First-principles data

Within DD-PBE0 on HSE06 geometries, a pair made of a boron dopant on a carbon site and an aluminum dopant on a silicon site (B_{C}–Al_{Si}) in 4H-SiC (4H polytype, charge -1, spin 1/2, on the hexagonal site of Si and the quasi-cubic site of C, about Cs symmetry, nucleus: Si with 3 C at 1.89 to 1.90 Å and 1 B at 1.91 Å, 1.91 Å from the atom with the most spin) is found to have a N↑ − N↓ in the atom's Voronoi cell of 0.013 electrons.
S on O's site next to interstitial F in monoclinic HfO2 (P21/c) (charge 0, spin 1/2, on the O site with 3 Hf at a mean 2.08 Å, about C1 symmetry, nucleus: O with 4 Hf at 2.16 to 2.31 Å, 2.94 Å from the atom with the most spin) was studied in r2SCAN on HSE06 geometries (remark: this charge is never the stable one), where its N↑ − N↓ in the atom's Voronoi cell equals 0.022 electrons.